formula & case & method & remark & closest C-Nb separation at the solute atom [Å] & Q_Bader(C solute) [e] & Voronoi volume of the C solute [Å3] \\
\hline
C at the Σ5 (310)[001] symmetric tilt grain boundary in bcc Nb & most stable site, one solute atom per 0.86 nm² & r2SCAN meta-GGA & the two sides sheared, so it depends on the coverage & 2.28 & -1.81 & 11.2 \\